Computed values

- Co₄AgSn₅ in P4/mmm: PBEsol total magnetic moment per atom 0.2 Bohr magnetons per atom